With r2SCAN, we obtain for BeZnSn2As4 [I-42m, No. 121] a static relative permittivity of 15. With r2SCAN and r2SCAN+rVV10, we obtain for Ba2CdSe3 [Pnma, No. 62] a static relative permittivity of 12. Calculations on Mg2GaPN4 [Pmn2_1, No. 31] with r2SCAN yield a static relative permittivity of 9. With r2SCAN, we obtain for TaPtGa [F-43m] a static relative permittivity of 24. Calculations on As2Se5 [Fdd2, No. 43] with r2SCAN and r2SCAN+rVV10 yield a static relative permittivity of 7. With r2SCAN+U and HSE06, we obtain for FeTiO3 [P1, No. 1] a static relative permittivity of 20. Calculations on K3ReO2(CN)4 [P-1] with r2SCAN yield a static relative permittivity of 5. Calculations on BaSrMgAsP [Cmc21] with r2SCAN and r2SCAN+rVV10 yield a static relative permittivity of 15. Calculations on Ba5Si2N6 [P2_12_12_1, No. 19] with r2SCAN yield a static relative permittivity of 20. Calculations on NaNb3O8 [Ibam, No. 72] with r2SCAN yield a static relative permittivity of 44. With r2SCAN and HSE06, we obtain for YPdTeO6 [P-31c] a static relative permittivity of 13. With PBEsol+U, we obtain for AlRuO4 [P2_1/c, No. 14] a static relative permittivity of 25. With r2SCAN and HSE06, we obtain for SrRhTeO6 [P-31c, No. 163] a static relative permittivity of 10. With r2SCAN and r2SCAN+rVV10, we obtain for SiSe2 [I4/mcm] a static relative permittivity of 6. With r2SCAN, we obtain for SrHgAs2O7 [P-1, No. 2] a static relative permittivity of 11. With r2SCAN, we obtain for clinohedrite (CaZnSiO4·H2O) a static relative permittivity of 7. Calculations on CaSnO3 [P2_1/c, No. 14] with r2SCAN yield a static relative permittivity of 14. In the lab, CaSnO3 (perovskite, Pnma) shows a static permittivity of 14 (ceramic, 293 K, at 1 MHz). With r2SCAN, we obtain for Na5TbMo4O16 [I4_1/a, No. 88] a static relative permittivity of 8. With r2SCAN and r2SCAN+rVV10, we obtain for CaNb2F12 [C2, No. 5] a static relative permittivity of 6. With r2SCAN+U and HSE06, we obtain for MnNbO3F [P2_1/m, No. 11] a static relative permittivity of 18. With r2SCAN and HSE06, we obtain for Sr2Cu(OH)6 [P2_1/c, No. 14] a static relative permittivity of 11. With r2SCAN, we obtain for GaAsO4 [C222_1, No. 20] a static relative permittivity of 5. With r2SCAN and r2SCAN+rVV10, we obtain for AgInTeS [Cc, No. 9] a static relative permittivity of 11. Calculations on K2TeO3 [P-3] with r2SCAN yield a static relative permittivity of 7.